- ordered Zn0.25Cd0.75AlAsO in #1: BLYP (remark: doubtful: it includes the strain energy of another functional's geometry) ΔE_mix vs. Pca21 ZnAlAsO and Pca21 CdAlAsO 0.561 meV atom⁻¹